Simulation summary

Within r²SCAN on r²SCAN+rVV10 geometries, a free-standing (011) film of 5 cation layers cut from polar orthorhombic (Pmn21) HfO2 (indexed on a 3.4 × 5.1 × 3.8 Å cell, at -1.5% biaxial strain, bare, faces named by its polarization as cut) (remark: not checked against measurements; the film left that phase as it relaxed, and what it became depends on the search) is found to have an excess energy per surface area (mean of both faces, relative to the equally strained crystal) of 0.872 J/m², an energy relative to the bulk monoclinic (P21/c) phase without strain of 378.8 meV per cation and a vacuum level at the polarization's positive face minus that at its negative face of 0.00 eV.
Within PBEsol on r²SCAN+rVV10 geometries, an unsupported w-ZnO(0001) film (P6_3mc, 6 cation layers) (2×2 supercell, 1 Cl⁻ adsorbed on the positive surface and as many H⁺ on the negative surface per 36 Å² cell) (remark: not checked against measurements; unsure, as the film's gap is nearly or fully closed in r2SCAN+rVV10; includes the effect of the field from its faces' net charge) is found to have an excess energy per surface area (mean of both faces, relative to the crystal and free HCl at 0 K) of 0.724 J/m² and an energy relative to the bulk wurtzite (P63mc) phase and free HCl at 0 K of 136.1 meV per cation.
a free-standing (0001) film of 6 cation layers cut from wurtzite (P63mc) GaN (2×2 cell, with 4 × (NH2⁻ added on the positive face and H⁺ added on the negative face) per 35 Å² cell) was studied in PBEsol on r²SCAN+rVV10 geometries (remark: not checked against measurements; unsure, as the film's gap is nearly or fully closed in r2SCAN+rVV10; includes the effect of the field from its faces' net charge), where its excess energy per surface area (mean of both faces, relative to the crystal and free NH3 at 0 K) equals 0.516 J/m², its energy relative to the bulk wurtzite (P63mc) phase and free NH3 at 0 K equals 94.3 meV per cation and its energy change from the bare film (per pair of charges put on the faces, taking up NH3, negative if favorable) equals -2.816 eV.